## C in a subsurface interstitial site below the mixed Si–Ti terminated (131) face of C54-phase TiSi2, Miller indices for a < b < c, carbon at 1.4 atoms/nm², lowest-energy site 0–2.15 Å deep
rev-vdW-DF2 results
remark: a host atom moved far off its site
maximum relaxation distance of any host atom: 1.40 Å
elastic energy of the host crystal: 1.39 eV